With DFT (r2SCAN), we obtain for CaSc2O4 (Pnma) an energy of the self-trapped electron level below the conduction band edge of 0.79 eV, an EST (electron) of 0.13 eV and a depth of the self-trapped electron level on Sc of 0.79 eV.
With DFT (r2SCAN), we obtain for WIn2O6 (P212121) an energy of the self-trapped electron level below the conduction band edge of 1.02 eV, an EST (electron) of 0.32 eV and a depth of the self-trapped electron level on W of 1.02 eV.